Computed values

r2SCANh gives Ti7LaSrRb31O32 (P1, No. 1) a theoretical minimum direct band gap of 2.92 eV, a ρ of 3.94 g/cm3 and an energy relative to the most stable decomposition products of 33 meV per atom.
r²SCAN predicts that Zr3Au2CaO8 (P-3m1, No. 164) has a theoretical minimum direct band gap of 2.93 eV.
HSE predicts that Li2Ba4Si4O12Te (I-42m) has a theoretical minimum direct band gap of 3.92 eV and a bandgap calculated with spin–orbit coupling (SOC) of 3.72 eV.
r2SCAN0 predicts that Li2YBH4S2 (P3, No. 143) has a theoretical minimum direct band gap of 5.22 eV, a ρ of 2.41 g/cm3 and an energy relative to the most stable decomposition products of 28 meV per atom.